Formula & Space group & Method & Magnitude of e²qQ/h at the Ca site [MHz] & Position of the highest-frequency peak in the calcium NQR spectrum [MHz] \\
\hline
monoclinic Cs₂Ca₂P₆O₁₈·2H₂O & P2₁/c & DFT (r2SCAN) & 2.10 & 0.437 \\